Calculated properties

[VASP (PBEsol, Makov-Payne)] three-coordinated O vacancy next to the Sn dopant in the polar phase of HfO2 (Δμ(O) = −2 eV): depth of the first electron = 2.67 eV, optical depth of the first electron = 3.86 eV, correlation energy U = -0.279 eV